Computed values

crystal & symmetry & system & experiment & theory & result \\
\hline
monoclinic Co$_{3}$Fe$_{9}$O$_{16}$ & P2, #3 & - & - & r²SCAN+U & maximum local magnetic moment 3.95 μB; J$_{s}$ 0.51 T; energy of the lowest non-ferromagnetic order relative to the ferromagnetic state -204 meV per magnetic atom \\
RuB2-type OsB$_{2}$ & - & - & density 12.828 g/cm³ (X-ray) & r²SCAN & crystal density 12.82 g/cm^3; E$_{compound}$ − E$_{competing}$ phases -4 meV per atom; cohesive energy of the solid 7.07 eV/atom; total DOS at the Fermi energy 0.18 per eV per atom \\
monoclinic Sr$_{2}$MnO$_{3}$(OH) & P2$_{1}$, #4 & - & - & r²SCAN+U+rVV10 & formation enthalpy -2.5 eV/atom \\
cubic Ra$_{2}$LaPaO$_{6}$ & Fm$\bar{3}$m, #225 & - & - & r²SCAN & volume per atom 19 Å³ per atom \\
trigonal LiCrVF$_{6}$ & P$\bar{3}$1c, #163 & - & - & r²SCAN+rVV10 & calculated bandgap 0.7 eV \\
trigonal Ba$_{3}$TaVO$_{8}$ & P$\bar{3}$, #147 & gap: HSE06, wavelength: 589, thickness: 500 & - & r²SCAN & calculated Kane energy at the minimum direct band gap 0.00 eV \\
Rb2NaGaAs2 & Pccm & - & - & rev-vdW-DF2 & net magnetization 0.0 μ_B/atom \\
trigonal Ni$_{2}$PtO$_{6}$ & P$\bar{3}$1m, #162 & - & - & r²SCAN+rVV10 & crystal density 7.29 g/cm^3; E$_{compound}$ − E$_{competing}$ phases 50 meV per atom; cohesive energy of the solid 4.48 eV/atom \\